HISS run on near-interfacial O_i defect in the SiO2-on-4H-SiC(11-20) structure, d = 1.0 Å from interface 2 into a-SiO2, bonding: 2 Si (q = +2), 2 Si (q = -2) (remark: one site in one model; its rebonding leaves an atom further out short of a bond; the same calculation in HSE06 missed its lab check) finished: effective correlation energy U (charge -1) = -1.23 eV